| crystal | theory | remark | shortest I–Ni bond length between adsorbate and surface [angstrom] | length of the I–H bond in the adsorbed state [angstrom] |
|---|---|---|---|---|
| HI* on Ni(111) | rev-vdW-DF2 | some starts fell apart, so it may be short-lived | 2.60 | 1.69 |